DFT results

Q: What does r2SCAN+SOC give for a neutral Al-on-Sb antisite (site 2 of 4) in In2AlAsSb2 (P3m1) (36-atom cell, from the pure elements) (remark: doubtful: it includes the strain energy of another functional's geometry)?
A: The formation energy E_f is 1.69 eV.

Q: What does PET-MAD-S 1.6 (machine-learned potential) give for neutral titanium on the aluminum site (Ti_Al) (next to 6 Al, 3 Nb and 3 Ti) in Al2NbTi5C4 (#156) (48-atom host supercell, chemical potentials taken from the elemental phases)?
A: The formation energy E_f is 0.92 eV.

Q: What does vdW-DF3-opt2 give for a neutral vacancy on the gold sublattice (V_Au) in GaAuSe2 (#9) (32-atom host supercell, chemical potentials taken from the elemental phases) (remark: doubtful: it includes the strain energy of another functional's geometry)?
A: The formation energy E_f is 0.63 eV.

Task: estimate the r2SCAN+SOC result for a neutral vacancy on the gold sublattice (V_Au) in Zn6Au3Ca2 (#157) (33-atom host supercell, chemical potentials taken from the elemental phases) (remark: doubtful: it includes the strain energy of another functional's geometry).
Answer: formation energy E_f 1.55 eV

Task: estimate the HSE06 result for a neutral vacancy on the silver sublattice (V_Ag) (14-fold site) in AlAg4Mg3 (#166) (32-atom host supercell, chemical potentials taken from the elemental phases) (remark: doubtful: it includes the strain energy of another functional's geometry).
Answer: formation energy E_f 0.82 eV

Task: estimate the vdW-DF3-opt2 result for a neutral Se-on-S antisite (site 2 of 2) in Mo4S2Se5Te (Pm) (24-atom cell, from the pure elements) (remark: doubtful: it includes the strain energy of another functional's geometry).
Answer: formation energy E_f 0.53 eV

Task: estimate the HSE06 result for neutral calcium on the lanthanum site (Ca_La) in Co4LaCa (#216) (24-atom host supercell, chemical potentials taken from the elemental phases) (remark: doubtful: it includes the strain energy of another functional's geometry).
Answer: formation energy E_f -2.07 eV

Task: estimate the HSE06 result for the neutral boron interstitial (B_i) in ScGe3 (#63) (32-atom cell, Sc-rich growth conditions) (remark: doubtful: it includes the strain energy of another functional's geometry).
Answer: formation energy E_f 1.42 eV

Q: What does HSE06 give for a neutral vacancy on the silver sublattice (V_Ag) (next to 6 Ag and 6 Cu) in AlCu2Ag2 (#156) (40-atom host supercell, chemical potentials taken from the elemental phases) (remark: doubtful: it includes the strain energy of another functional's geometry)?
A: The formation energy E_f is 0.82 eV.

Task: estimate the AM05 result for a neutral vacancy on the palladium sublattice (V_Pd) (site 3 of 5) in Pd12TiLa3 (#123) (32-atom host supercell, chemical potentials taken from the elemental phases) (remark: doubtful: it includes the strain energy of another functional's geometry).
Answer: formation energy E_f 1.68 eV

Task: estimate the vdW-DF3-opt2 result for a neutral La-on-Ga antisite in LaGa3 (P63/mmc) (24-atom cell, Ga-rich) (remark: doubtful: it includes the strain energy of another functional's geometry).
Answer: formation energy E_f 3.91 eV

Q: What does PBEsol+D3 give for a neutral Ca vacancy in a sheet of CaPS3 (40-atom cell, from the pure elements) (remark: doubtful: it includes the strain energy of another functional's geometry)?
A: The formation energy E_f is 7.04 eV.

Q: What does PBEsol give for a neutral vacancy on the barium sublattice (V_Ba) (site 2 of 2) in SnTi2Ba3O9 (#164) (30-atom host supercell, chemical potentials taken from the elemental phases)?
A: The formation energy E_f is 9.19 eV.

Task: estimate the LAK result for neutral zinc on the zirconium site (Zn_Zr) in Zn4ZrHf (#216) (24-atom host supercell, chemical potentials taken from the elemental phases) (remark: doubtful: it includes the strain energy of another functional's geometry).
Answer: formation energy E_f 0.36 eV

Task: estimate the HSE06 result for a neutral native aluminum interstitial (Al_i) in Sn3Al2Zn3N8 (#81) (32-atom host supercell, chemical potentials taken from the elemental phases) (remark: doubtful: it includes the strain energy of another functional's geometry).
Answer: formation energy E_f 3.68 eV

Task: estimate the WC result for a neutral vacancy on the phosphorus sublattice (V_P) (next to 3 Hf and 6 Rh) in RhHfP (#157) (27-atom host supercell, chemical potentials taken from the elemental phases) (remark: doubtful: it includes the strain energy of another functional's geometry).
Answer: formation energy E_f 2.14 eV